Simulation summary

1. Sc₄ZrTaCo₆ (space group I4/mmm): DFT (PBEsol) stiffness matrix element C13 87.22 GPa, stiffness matrix element C33 210.8 GPa, stiffness matrix element C44 55.73 GPa, largest atomic spin magnetic moment 0.606 μ_B, Poisson's ratio (Hill) 0.309, isotropic aggregate V_P 5.329 km/s
2. SnPd2Cu (space group P4/mmm): HSE06 hybrid DFT stiffness matrix element C13 134.5 GPa, stiffness matrix element C33 191.8 GPa, stiffness matrix element C44 64.12 GPa, Poisson's ratio (Hill) 0.357, isotropic aggregate V_P 4.435 km/s, speed of sound (shear waves, polycrystal) 2.094 km/s
3. BaHOI (space group P6₃mc): DFT (PBEsol) stiffness matrix element C13 13.90 GPa, stiffness matrix element C33 59.08 GPa, stiffness matrix element C44 2.76 GPa, Poisson's ratio (Hill) 0.375, isotropic aggregate V_P 2.908 km/s, speed of sound (shear waves, polycrystal) 1.299 km/s
4. Pd₃FePt₄ (space group P4/mmm): r2SCAN meta-GGA stiffness matrix element C13 180.3 GPa, stiffness matrix element C33 289.3 GPa, stiffness matrix element C44 81.28 GPa, largest atomic spin magnetic moment 3.362 μ_B, Poisson's ratio (Hill) 0.356, isotropic aggregate V_P 4.416 km/s
5. TaIrNi₂ (space group P4/mmm), lattice fixed to that of TaCoNi₂: r2SCAN meta-GGA stiffness matrix element C13 292.4 GPa, stiffness matrix element C33 549.9 GPa, stiffness matrix element C44 214.3 GPa, largest atomic spin magnetic moment 0.000 μ_B, Poisson's ratio (Hill) 0.311, isotropic aggregate V_P 6.160 km/s
6. SrAuAs (space group P-6m2): r2SCAN meta-GGA stiffness matrix element C13 23.61 GPa, stiffness matrix element C33 91.24 GPa, stiffness matrix element C44 23.90 GPa, Poisson's ratio (Hill) 0.279, isotropic aggregate V_P 3.663 km/s, speed of sound (shear waves, polycrystal) 2.030 km/s
7. Ti₃Co₄ (space group I4/mmm): DFT (PBEsol) stiffness matrix element C13 128.6 GPa, stiffness matrix element C33 248.8 GPa, stiffness matrix element C44 78.51 GPa, largest atomic spin magnetic moment 1.261 μ_B, Poisson's ratio (Hill) 0.326, isotropic aggregate V_P 6.017 km/s
8. TaMnAl₂ (space group P4/mmm): HSEsol (remark: doubtful: it relaxed to a cell whose proportions differ from the given one's by over 8%) stiffness matrix element C13 66.31 GPa, stiffness matrix element C33 187.2 GPa, stiffness matrix element C44 114.1 GPa, largest atomic spin magnetic moment 3.660 μ_B, Poisson's ratio (Hill) 0.234, isotropic aggregate V_P 5.305 km/s
9. SrPtBr₆ (space group R-3): r2SCAN meta-GGA stiffness matrix element C13 18.11 GPa, stiffness matrix element C33 42.44 GPa, stiffness matrix element C44 12.76 GPa, Poisson's ratio (Hill) 0.320, isotropic aggregate V_P 2.695 km/s, speed of sound (shear waves, polycrystal) 1.385 km/s
10. K₂Cd (space group P6/mmm): DFT (PBEsol) stiffness matrix element C13 2.69 GPa, stiffness matrix element C33 16.93 GPa, stiffness matrix element C44 1.09 GPa, Poisson's ratio (Hill) 0.404, isotropic aggregate V_P 1.940 km/s, speed of sound (shear waves, polycrystal) 0.780 km/s
11. Sc₂SbBi (space group R-3m): DFT (PBEsol) stiffness matrix element C13 54.36 GPa, stiffness matrix element C33 95.89 GPa, stiffness matrix element C44 52.01 GPa, Poisson's ratio (Hill) 0.286, isotropic aggregate V_P 4.061 km/s, speed of sound (shear waves, polycrystal) 2.223 km/s
12. CdZrN₂ (space group P3m1): HSE06 hybrid DFT stiffness matrix element C13 92.50 GPa, stiffness matrix element C33 343.1 GPa, stiffness matrix element C44 30.09 GPa, Poisson's ratio (Hill) 0.336, isotropic aggregate V_P 6.169 km/s, speed of sound (shear waves, polycrystal) 3.065 km/s
13. RbCoO₂ (space group P6₃/mmc): LDA+U stiffness matrix element C13 76.93 GPa, stiffness matrix element C33 275.7 GPa, stiffness matrix element C44 67.98 GPa, Poisson's ratio (Hill) 0.254, isotropic aggregate V_P 6.614 km/s, speed of sound (shear waves, polycrystal) 3.797 km/s
14. KZnInCl6 (space group P312): optPBE-vdW stiffness matrix element C13 14.98 GPa, stiffness matrix element C33 21.27 GPa, stiffness matrix element C44 9.61 GPa, Poisson's ratio (Hill) 0.328, isotropic aggregate V_P 3.441 km/s, speed of sound (shear waves, polycrystal) 1.740 km/s
15. InAl4Sb4As (space group I-4): DFT (PBEsol) stiffness matrix element C13 41.36 GPa, stiffness matrix element C33 81.09 GPa, stiffness matrix element C44 36.76 GPa, Poisson's ratio (Hill) 0.277, Vickers hardness H_V from an empirical formula 4.322 GPa, isotropic aggregate V_P 4.525 km/s
16. AlAsSiS (space group P3m1): PBEsol+D3(BJ) stiffness matrix element C13 19.08 GPa, stiffness matrix element C33 40.41 GPa, stiffness matrix element C44 13.38 GPa, median energy of optical transitions 4.418 eV, Poisson's ratio (Hill) 0.251